DFT results

| Formula | Case | Theory | Remark | log10 of the rate constant of the forward reaction in s⁻¹ at 200 °C | log10 of the rate constant of the forward reaction in s⁻¹ at 300 °C | log10 of the rate constant of the forward reaction in s⁻¹ at 400 °C | Base-10 logarithm of the per-site reverse rate constant in s⁻¹ at 300 °C and unit coverages |
|---|---|---|---|---|---|---|---|
| surface reaction HCOOH(ads) → HCOO(ads) + H(ads) on Cp-covered Mo(110) (2.3 Cp nm⁻²) | slab area 1.75 × 10⁻¹⁴ cm² per cell | harmonic transition-state theory on optB88-vdW//rev-vdW-DF2 | the same calculation in rev-vdW-DF2 missed its lab check on clean surfaces' barriers | 8.4 | 9.2 | 9.7 | -2.6 |